With r2SCAN+rVV10, we obtain for C19H17NO2 in P-1 a hole effective mass along the c axis of 1.7 m_e and an effective hole mass along a direction 9° from the a axis of 12 m_e. Calculations on tetragonal Cl8 Mn2 Pb1 Sr1 in I-4m2 with r2SCAN+U+rVV10 yield a valence-band hole effective mass within the ab plane of 0.76 m_e. With r2SCAN+rVV10, we obtain for Sr5As2OS in P4/mmm a valence-band hole effective mass within the ab plane of 0.31 m_e and a hole effective mass along the c axis of 4.6 m_e. Calculations on orthorhombic Co2 Nb1 Sb2 Sc1 in Pmn2₁ with r²SCAN yield a mh* along a of 0.60 m_e and a hole effective mass along the c axis of 1.2 m_e. With r2SCAN+U, we obtain for TlNiCl3 in P63/mmc a valence-band hole effective mass within the ab plane of 3.5 m_e and a hole effective mass along the c axis of 4.0 m_e. With r²SCAN, we obtain for orthorhombic Au1 Na3 O2 in Ibam a hole effective mass along the c axis of 0.19 m_e, a mh* along a of 2.1 m_e and a b-axis hole effective mass of 5.2 m_e. Calculations on TlMnSn2Cl8 in P-1 with r2SCAN+U+rVV10 yield a hole eff. mass (14° from [1−1−1]) of 0.87 m_e, a mh* (25° from b*) of 0.99 m_e and an effective hole mass along a direction 14° from the a axis of 3.6 m_e. With r2SCAN+rVV10, we obtain for monoclinic Ba1 Ca5 Te6 in C2/m a hole effective mass along [101] of 0.59 m_e, a b-axis hole effective mass of 0.63 m_e and a hole effective mass along [10−1] of 0.65 m_e.